Calculated properties

- Na2ScInBr6 (R3, no. 146): r²SCAN+rVV10 shifted to the HSE06 gap long-wavelength refractive index 1.94, high-frequency dielectric constant ε_∞ 3.77, n(589 nm) 2.03, optical anisotropy Δn in the long-wavelength limit 0.000, birefringence (λ = 589 nm) 0.007, Abbe number V_d 12
- Pr2Cu2Cd (C2/m): DFT-r2SCAN ω_p 3.61 eV, root-mean-square Fermi velocity 3.86 ×10⁵ m/s, ρ_0λ product 15.9 ×10⁻¹⁶ Ω m², lowest Drude plasma frequency 3.20 eV, maximum plasma frequency 4.05 eV, ρλ product along the best axis 13.3 ×10⁻¹⁶ Ω m²
- LaMgNi (Pmma, no. 51): DFT-r2SCAN avg. Bader vol. (La) 25.5 Å3, avg. Bader vol. (Mg) 12.2 Å3, avg. Bader vol. (Ni) 30.0 Å3
- KPuO3Cl (P2_1/m, no. 11): DFT-r2SCAN m_h* (∥ b) 5.8 m_e